Calculated properties

crystal	symmetry	system	functional	remark	result
Se2W	-	lattice Se atom given an initial recoil energy, 2H stacking, 3 W nearest neighbours, 0 K, 150-atom cell with r2SCAN+rVV10 lattice parameters, initial velocity roughly 3° from [0001], at 47° to a bond, line of flight passing 0.2 Å from the Se atom 3.3 Å ahead, individual trajectory for a 42.8 eV recoil	HSE06 on r2SCAN geometries	not checked against measurements	highest potential energy of any trajectory frame, referenced to the ideal crystal 33.43 eV
NH2NH* on hfac-precovered Ir(111) (1.9 hfac/nm²)	-	1.61 nm² cell, hfac: hexafluoroacetylacetonate	optB88-vdW//rev-vdW-DF2	the same calculation in rev-vdW-DF2 missed its lab check on clean surfaces; the clean surface's cell may differ in width	shift in adsorption energy vs. the clean surface (positive if weaker) -0.29 eV
4H-SiC	P63mc	Mg on Si's site next to interstitial F, 4H polytype, charge 0, Cs symmetry, local vibrational mode: the 3rd highest of 6, in a phonon gap	r2SCAN meta-GGA	-	fraction of the mode's kinetic energy on a C atom 2.01 Å from the defect's Mg atom 0.34; fraction of the mode's kinetic energy on a C atom 2.02 Å from the defect's Mg atom 0.25; fraction of the mode's kinetic energy localized on the defect's Mg atom 0.12; kinetic energy fraction of the mode localized on the larger contributor of the 2 Si neighbors at 2.55 Å from the defect Mg 0.05; mode KE fraction on one Si at 2.55 Å from defect Mg (lower of 2 values) 0.04
V_N–H complex near the Al2O3/GaN(0001) interface	-	1.5 Å into the GaN from its (0001) gallium-face interface with Al2O3 (interface 1)	r2SCAN meta-GGA	one site in one model; shallow levels aren't counted; the passivant doesn't stay bonded at the defect; includes a wider rearrangement of the stack; its depth differs with its charge	thermodynamically stable charge state for EF at the GaN valence band maximum 4 e; stable charge state for the Fermi level at the GaN conduction band minimum 0.00 e
gaseous Hf(NH2)(NMe2)2	-	name: amidobis(dimethylamido)hafnium	binary-encounter-Bethe (BEB) theory on G0W0 levels//ωB97X-D3(BJ)	not checked against measurements	total EI cross section (50 eV) 25.4 Å²; total EI cross section (70 eV) 26.4 Å²; total EI cross section (100 eV) 25.4 Å²; total EI cross section (200 eV) 19.9 Å²; total EI cross section (500 eV) 11.6 Å²; total EI cross section (1000 eV) 7.00 Å²
α-quartz SiO2	P3221	C on O's site next to interstitial K, charge +1, spin 1, about C1 symmetry, nucleus: Si with 4 O at 1.61 to 1.62 Å, 4.32 Å from the atom with the most spin	DD-PBE0 on HSE06 geometries	-	Voronoi atomic spin population ρ 0.002 electrons
reaction Al(acac)Cl* → Al(acac)* + Cl* on Al/Cu-terminated θ-CuAl2(101)	-	acac: acetylacetonate	harmonic transition-state theory on r2SCAN+rVV10//rev-vdW-DF2	the same calculation in rev-vdW-DF2 missed its lab check on barriers	log10(kf/s⁻¹) at 200 °C 8.4; log10(kf/s⁻¹) at 300 °C 9.4; log10(kf/s⁻¹) at 400 °C 10.2
TaN	P-6m2	Pd migration by the vacancy mechanism, on N's site, paired with a vacancy of N	PBEsol on r2SCAN geometries	not checked against measurements; the host rearranges differently round the pair and the lone vacancy	solute–vacancy binding energy (positive = attractive) 0.86 eV
diffusion of the pair of substitutional Mn and a vacancy on Al sites in bulk CsCl-type IrAl	-	-	r2SCAN meta-GGA	not checked against measurements	activation energy for migration 3.12 eV
Hf–Cl group in place of an Hf–O• dangling bond near the interface of amorphous HfO2 on monolayer WS2	-	2.0 Å from interface 1 on the amorphous HfO2 side	r2SCAN+rVV10	one site in one model; not checked against measurements	passivation reaction energy (negative if exothermic) exchanging atoms with Cl2 molecules and O2 molecules (Fermi level at mid-gap of monolayer WS2) -0.64 eV
aluminum (110) (clean starting surface, added chlorine coverage 8.9 nm⁻²)	-	recoil ejection of AlCl2 from the surface, AlCl2 launched as a whole along the outward normal, its Al having 2 bonds to surface Cl and lying 1.66 Å below the outermost atom, 0.90 nm² surface cell, T = 0 K	r2SCAN molecular dynamics	not checked against measurements; may be off, as the trajectory didn't conserve energy well	residual outward E_trans of escaped AlCl3 (est., E_recoil = 3.123 eV) 0.10 eV
monoclinic ZrO2	P21/c	Mg on Zr's site, net spin 2 μB at charge +2 and 1 μB at charge +1	HSE06 hybrid DFT	the same atoms are lower as another defect; the host also self-traps holes; from an extrapolated curve; such barriers missed their lab check, and real ones can be far lower	classical barrier for hole capture at charge state +1 (configuration-coordinate diagram) 0.15 eV; Eb (Marcus), hole capture, q = +1 0.16 eV
Si(110) surface with each outermost Si atom capped by one H atom	-	surface Si atom (bonded to H and 3 Si; 2.0 Å below the adsorbate-free surface's top heavy atom) beside intact adsorbed RuO4, at a coverage of 0.80/nm²	r2SCAN on r2SCAN+rVV10 geometries	at best metastable, as a reacted form is lower; a bond of the surface opens	net Bader charge of the silicon atom in the ground state 0.46 e; final-state Bader charge of Si, including the core-hole charge -0.78 e
MgZnO2, Pmc2₁ phase, with 6.25% of Zn replaced by W (1.3 × 10^21 cm^-3)	-	ordered alloy, periodic array of neutral dopants, at the undoped r2SCAN lattice, site symmetry 1, no spin-orbit coupling	LAK on r2SCAN geometries	not checked against measurements; another form is close in energy, and other methods may prefer it	mean energy of the second-lowest majority-spin tungsten d level in the conduction band above the valence band maximum 4.87 eV; bottom of the second-lowest majority-spin tungsten d level in the conduction band above the valence band edge 4.75 eV; top of the second-lowest majority-spin W d level in the conduction band above the valence band edge 5.13 eV; filling of the second-lowest majority-spin W d level in the conduction band 0.0 %; share on W of the second-lowest majority-spin W d level in the conduction band 51 %
the gas-phase ion-pair formation e⁻ + VCp(OH) → V(OH)⁺ + Cp⁻ + e⁻	-	-	CCSD(T)//ωB97X-D3(BJ)	not checked against measurements	0 K thermochemical limit for the reaction 9.88 eV
a-InGaO (In:Ga = 1:2)	-	O atom (bonded to 3 In and 1 Ga at 1.92 to 2.38 Å), defect-free, melt-quenched sample 3	HSE06 on r2SCAN geometries	such values missed their lab check; a learned potential made the glass	¹⁷O quadrupole coupling constant (C_Q) -1.35 MHz